Simulation summary

[GGA-PBE] cubic Mn2Mo4C (Fd-3m, cubic): heat of formation = -0.02 eV/atom
[GGA-PBEsol] cubic SnK4Te4 (P-43m, cubic): heat of formation = -0.73 eV/atom
[GGA-PBEsol] orthorhombic NbZrSi2 (Pmc2_1, orthorhombic) (remark: doubtful: it includes the strain energy of another functional's geometry): heat of formation = -0.82 eV/atom
[PBEsol+D3(BJ)] cubic Ag3LiO2 (Pn-3m, cubic) (remark: doubtful: it includes the strain energy of another functional's geometry): heat of formation = -0.14 eV/atom
[MACE-MPA-0 (machine-learned potential)] YAuAl (F-43m): heat of formation = -0.59 eV/atom
[GGA-PBE] Sc2S2Se (I-4m2): heat of formation = -1.64 eV/atom
[PET-OMat-S (machine-learned potential)] trigonal NbV2 (P-3m1, trigonal): heat of formation = 0.32 eV/atom
[optB86b-vdW] orthorhombic TaSi2CGe2 (Imm2, orthorhombic) (remark: doubtful: it includes the strain energy of another functional's geometry): heat of formation = 0.28 eV/atom
[GGA-PBEsol] monoclinic NbTaS5 (Cm, monoclinic) (remark: doubtful: it includes the strain energy of another functional's geometry): heat of formation = -0.66 eV/atom
[RPBE] cubic Zn2CaLi (F-43m, cubic): heat of formation = -0.11 eV/atom
[PET-OMat-S (machine-learned potential)] rhombohedral Cr2Se3 (chromium sesquiselenide) (R-3, rhombohedral): heat of formation = -0.52 eV/atom; vs expt.: Cr2Se3 (γ): formation enthalpy -246.7 kJ/mol, or -0.51138 eV/atom (298 K)
[GGA-PBE] monoclinic Bi2S3 (bismuth sulphide) (C2/m, monoclinic) (remark: doubtful: it includes the strain energy of another functional's geometry): heat of formation = -0.31 eV/atom; vs expt.: Bi2S3 (bismuthinite, Pnma): formation enthalpy -143.1 kJ/mol
[GGA-PBE] Ba3ZrRuSnO9 (Amm2): heat of formation = -2.39 eV/atom
[WC] Ca2ZrHfO6 (P4/mmm) (remark: doubtful: it includes the strain energy of another functional's geometry): heat of formation = -3.23 eV/atom
[LDA] hexagonal VTa2N3 (P-6, hexagonal): heat of formation = -1.46 eV/atom
[GGA-PBEsol] monoclinic Pb3C2Ge (Cm, monoclinic): heat of formation = 1.18 eV/atom
[PBE+U] GdFe10Si2 (Immm): heat of formation = -0.23 eV/atom
[PET-OMAD-S (machine-learned potential)] tetragonal MoSiAs (P4/nmm, tetragonal): heat of formation = -0.37 eV/atom
[LDA] orthorhombic Ta2CaSrO6 (Imm2, orthorhombic): heat of formation = -3.27 eV/atom
[r²SCAN] hexagonal TaMoSe4 (P-6m2, hexagonal) (remark: doubtful: it includes the strain energy of another functional's geometry): heat of formation = -0.81 eV/atom
[GGA-PBE] monoclinic LuTaO4 (lutetium orthotantalate) (C2, monoclinic): heat of formation = -3.15 eV/atom
[PBE+D4] orthorhombic Ga4ZnAu (Pmn2_1, orthorhombic) (remark: doubtful: it includes the strain energy of another functional's geometry): heat of formation = -0.08 eV/atom
[r²SCAN] orthorhombic VWN2 (Imm2, orthorhombic) (remark: doubtful: it includes the strain energy of another functional's geometry): heat of formation = -0.88 eV/atom
[SevenNet-l3i5 (machine-learned potential)] In2Ga3P5 (C2): heat of formation = -0.34 eV/atom